Simulation summary

Crystal, Symmetry, Case, Functional, Remark, Result
calcium copper titanium oxide, Im-3, "gap: own, wavelength: 248, period: 100, width: 30, height: 150", "r2SCAN+U, with independent particles", -, index of refraction of the film at 248 nm 1.99; film k at 248 nm 1.56
Lu2CuO4, I4/mmm, -, r2SCAN+U, -, volume per atom 11.7 Å³ per atom
MgScCrS4, Imma, -, DFT (r2SCAN), -, bulk modulus K 80 GPa
Ca3Lu2Ta2Mo3O20, C2/c, (010)-oriented surface, DFT (r2SCAN), -, surface energy γ 0.50 J/m^2
ZnNiO2, R-3m, -, r2SCAN+U, -, maximum local magnetic moment 1.69 Bohr magnetons; volume magnetization μ0M 0.00 T; energy of the lowest non-ferromagnetic order relative to the ferromagnetic state -6 meV per magnetic atom
Sr2PrY2As4Br, R-3m, -, r2SCAN+rVV10, 4f moments left out, magnetic moment 0.00 μB per atom
AlCrP2O2N4, P21/m, -, DFT (r2SCAN), -, density ρ 4.19 g/cm^3; formation energy ΔEcp relative to the most competing phases 0 meV/atom; cohesive energy of the solid 5.25 eV/atom
Er2HfS5, Pnma, -, hybrid DFT (HSE06), 4f levels left out, calculated direct gap Eg^dir 2.04 eV
CsZnInTe3, C2/c, (001) surface, DFT (r2SCAN), -, ionisation energy 4.62 eV
CuAu3Ga3AlTe8, P-4, -, DFT (r2SCAN), -, rigidity modulus 22 GPa; Young's modulus (Y) 59 GPa
alpha-stannous selenide, -, -, hybrid DFT (HSE06), -, "smallest vertical energy difference, up to 5 eV, between the electron band and the next band near the conduction band edge in HSE06 0.74 eV"
MoO(PO4), Cc, -, Boltzmann equation in r2SCAN+U, -, "relative contribution of phonon coherences to the lattice thermal conductivity at 300 K (BTE, r2SCAN+U) 5.25 %; mean relative phonon linewidth at 300 K (BTE, r2SCAN+U) 1.69 %"
Be2Si2C3, I-4m2, -, hybrid DFT (HSE06), -, calculated direct gap Eg^dir 2.44 eV; density ρ 3.01 g/cm^3; formation energy ΔEcp relative to the most competing phases 175 meV/atom
anti-La2O3-type trimagnesium dinitride, -, temperature: 300, Boltzmann equation in r2SCAN, -, mean relative phonon linewidth at 300 K (r2SCAN) 10.9 %
hexaindium heptasulfide, P21/m, -, "strained cells' levels (r2SCAN, without spin-orbit coupling)", -, electron DP constant 1.5 eV
MgAlCH, R-3m, temperature: 300, DFT (r2SCAN), -, r2SCAN BTE lattice thermal conductivity along c at 300 K 7.18 W/m-K